Task: estimate the rev-vdW-DF2//r2SCAN+rVV10 result for the reaction Ru(C5H5)(CO)2* + H2 → RuH(CO)2* + CpH on β-Si3N4(0001) with 6.0 OH and 6.0 NH per nm², carrying the product of O-H* + RuCpEt(CO)2 → O-Ru(C5H5)(CO)2* + C2H6 (supercell area of 1.50 nm²) (remark: not checked against measurements; the slab has a lower form).
Answer: reaction energy from the separated reactants to the adsorbed products 0.32 eV, reaction energy from the separated reactants to the separated products 1.57 eV, overall energy change from isolated reactants to isolated products (with annealing of the surface) 1.21 eV and byproduct desorption energy, E$_{des}$ 1.25 eV

Q: What does ωB97M-V//r2SCAN+rVV10 give for the reaction SiMe3(NEt2) → SiMe3* + NEt2* (with one of the surface's OH pulled off it and onto the Si, so that the unit has no bond to the surface; SiMe3(NEt2) = (diethylamino)trimethylsilane) on a-HfO$_{2}$ with a surface OH coverage of 6.7 per nm² (supercell area of 1.19 nm²) (remark: not checked against measurements; a product has no bond to the surface, and might desorb; one patch of a glass that a learned potential made)?
A: The reaction energy from the separated reactants to the adsorbed products is -0.56 eV.